DFT results

| Formula | System | Functional | Remark | Result |
|---|---|---|---|---|
| W-substituted SnO₂ (P42/mnm, 2.08% of the Sn sublattice, dopant concentration 5.7×10²⁰ cm⁻³) | periodically repeated neutral dopants, lattice constants fixed at the undoped r2SCAN values, no SOC | TASK on r2SCAN geometries | the same calculation in HSE06 missed its lab check; dopant states pin the Fermi level, so the carrier count is an estimate | calculated Eg(doped) − Eg(undoped), taken between host-like band edges 0.050 eV |
| step in which adsorbed CH₂CHC(O)CHCC and adsorbed O react to give adsorbed CHCHC(O)CHCC and adsorbed OH on Rh(211) | - | harmonic transition-state theory on rev-vdW-DF2 | this method missed its lab check on barriers | log10 k_fwd (s⁻¹ per site, unit coverages) at 200 °C 0.9; log10 k_fwd (s⁻¹ per site, unit coverages) at 300 °C 2.9; log10 k_fwd (s⁻¹ per site, unit coverages) at 400 °C 4.4; lg(k_rev/s⁻¹) at 300 °C, site-normalised, unit coverages 2.6 |
| C49 titanium disilicide | single-crystalline, (110) top surface, in-plane current with I ⟂ [001], specularity parameter p = 0 at all surfaces | r2SCAN + a Boltzmann size-effect model | not checked against measurements; its bulk resistivity comes from a calculation that missed its lab check | ρ(295 K) of a square wire, w = h = 5 nm 129 uOhm cm; ρ(295 K) of a square wire, w = h = 10 nm 82.9 uOhm cm; ρ(295 K) of a square wire, w = h = 20 nm 58.8 uOhm cm |
| amorphous Ti₃₇Al₂₇C₃₆ | nonmagnetic calculation | RPBE on rescaled r2SCAN cells | not checked against measurements; a learned potential made the glass | ρ 3.79 g cm⁻³ |